DFT results

At the r2SCAN level, Ra2CdB6O12 (R-3) shows a mh* (ab plane) of 2.5 mₑ and a hole mass parallel to the c-axis of 10 mₑ. According to r2SCAN, Ti4WRu5 (P4/mmm) has a 450 nm reflectance of 62 %, a 550 nm reflectance of 58 %, a 633 nm reflectance of 57 % and a 650 nm reflectance of 57 %. According to r²SCAN+rVV10, Y8Ge3AsTe3 (R-3m) has a cell volume per atom of 28.3 Å3/atom. At the r2SCAN level, Sc4PtGa3 (P4/mmm) shows a ρλ product along the least favorable axis of 38.6 ×10⁻¹⁶ Ω m². At the r2SCAN level, Sr2Mg6Si3 (P-62m) shows an unscreened Drude plasma frequency ħω_p of 2.42 eV, an unscreened plasma energy (minimum over polarisation directions) of 1.83 eV, a lowest-energy plasmon of 12.16 eV, a solar absorptivity of the opaque material of 52 %, a luminous transmittance T_lum for a 10 nm thin film of 21 % and a bandwidth of hyperbolic dispersion of 0.00 eV. At the r²SCAN+rVV10 level, K3Ce2VS6 (C2/m) shows a formation energy of -1.83 eV atom⁻¹. According to r²SCAN+U, CdNi2F6 (P42/mnm) has a Néel temperature of 59 K, a mean-field transition temperature TMF of 90 K, a θCW of -93 K, an energy width of the spin-wave spectrum of 24 meV, a maximum magnon propagation speed of 7.8 km s⁻¹ and a smallest spin wave velocity of 6.0 km s⁻¹. According to r2SCAN, SrAg7F12 (Cm) has a number of electrons in occupied 4d states per Ag atom of 9.7, a silver 4d band centre (filled states only, Fermi level at zero) of -1.98 eV, a number of electrons in occupied 2p states per F atom of 5.7 and a fluorine 2p band centre (filled states only, Fermi level at zero) of -3.98 eV. At the r2SCAN level, CaLa3Si8 (P-4m2) shows a reflectance trough wavelength of 440 nm and a reflectivity at the dip of 46 %. At the r2SCAN level, Sr2Pd4CuAs3 (P-4m2) shows an electronic density of states at the Fermi level N(EF) of 0.48 per eV per atom. At the r2SCAN level, Sr4PbPt4O11 (P-1) shows a ratio of bulk modulus to shear modulus of 2.06, a vl of 4.25 km s⁻¹, a S-wave velocity VS of 2.31 km s⁻¹, a mean sound velocity vm of 2.57 km s⁻¹, a θD of 315 K and a minimum lattice thermal conductivity of 0.83 W/(m K). According to r²SCAN+rVV10, RaTe2 (C2/c) has an effective mass of holes in the a direction of 0.65 mₑ, a hole effective mass along the b axis of 1.8 mₑ and an out-of-plane hole effective mass (⊥ ab) of 8.2 mₑ. According to r2SCAN, Co4Ni4Rh (I4/mmm) has a cell volume per atom of 11.1 Å3/atom. At the r2SCAN level, CuTa4Se8 (P63/mmc) shows a mean Bader effective charge QB of Cu of 0.56 e, a mean Bader effective charge QB of Ta of 1.57 e and a mean Bader effective charge QB of Se of -0.85 e. According to r2SCAN, ordered UGa1.5Al0.5 (P63/mmc) has a modulus of the U atomic spin moment with SO coupling of 1.64 μB. At the r²SCAN+rVV10 level, La3SI7 (P3m1) shows a principal component of the electric field gradient at the lanthanum site of -4.61 ×10²¹ V/m², a La quadrupolar asymmetry parameter ηQ of 0.89, a modulus of the lanthanum nuclear quadrupole coupling e²Qq/h of 23.0 MHz, a maximum lanthanum nuclear quadrupole resonance (NQR) frequency of 4.51 MHz, a principal component of the electric field gradient at the sulfur site of 0.68 ×10²¹ V/m² and a S quadrupolar asymmetry parameter ηQ of 0.00. At the r²SCAN + SOC level, Tl2Zn(SO4)2·6H2O (P21/c) shows a SOC-induced valence-band spin splitting of 0.00 meV, a VB spin-splitting coefficient α of 0.00 eV Å, a conduction-band spin splitting Δc of 0.00 meV and a conduction-band spin-splitting coefficient α of 0.00 eV Å. At the r²SCAN+rVV10 shifted to the HSE06 gap level, Cs2RbSb2Br9 (P-3m1) shows a n∞ of 2.18, an ε∞ of 4.77, an optical constant n at 589 nm of 2.45, a birefringence Δn at long wavelengths of 0.004, a Δn(589 nm) of 0.015 and an absorption threshold for vertical transitions at α = 1 μm⁻¹ of 2.42 eV. At the r²SCAN+U level, K2Cu(CO3)2 (Fdd2) shows a principal component of the electric field gradient at the potassium site of 1.55 ×10²¹ V/m², a K quadrupolar asymmetry parameter ηQ of 0.62, a modulus of the potassium nuclear quadrupole coupling e²Qq/h of 2.27 MHz, a maximum potassium nuclear quadrupole resonance (NQR) frequency of 1.20 MHz, a principal component of the electric field gradient at the copper site of -9.33 ×10²¹ V/m² and a Cu quadrupolar asymmetry parameter ηQ of 0.32. At the r2SCAN level, NaCdAsO4 (Pnma) shows a me* of 0.37 mₑ. According to r2SCAN, La2InGa2 (P4/mbm) has an ε2^inter(3 eV) of 12 and an ε2^inter(5 eV) of 7.1. At the r2SCAN level, La3NiAl4 (Pmmn) shows a plasma frequency of 2.52 eV, a root-mean-square Fermi velocity of 2.99 ×10⁵ m/s, a resistivity–mean free path product (ρλ) of 25.5 ×10⁻¹⁶ Ω m², a minimum plasma frequency of 2.26 eV, a largest principal value of ωp of 2.91 eV and a resistivity scaling figure of merit ρλ for the best axis of 20.9 ×10⁻¹⁶ Ω m². According to r2SCAN, Au2GaSb (R3m) has an unscreened Drude plasma frequency ħω_p of 7.13 eV, an unscreened plasma energy (minimum over polarisation directions) of 6.77 eV, a lowest-energy plasmon of 10.66 eV, a −Re(ε)/Im(ε) at a wavelength of 633 nm of 0.94, a solar absorptivity of the opaque material of 24 % and a luminous transmittance T_lum for a 10 nm thin film of 16 %. At the r²SCAN+U shifted to the HSE06 gap level, Mn2(SO4)(OH)2 (C2/c) shows an absorption threshold for vertical transitions at α = 1 μm⁻¹ of 5.78 eV, a computed excess of the optical onset over the energy gap of 0.93 eV, an absorption threshold for vertical transitions at α = 10 μm⁻¹ of 6.46 eV, a 589 nm absorption coefficient due to k-conserving transitions of 0.00 per μm and a limiting efficiency of a 0.5-micrometre-thick solar cell based on the direct absorption spectrum of 0.0 %.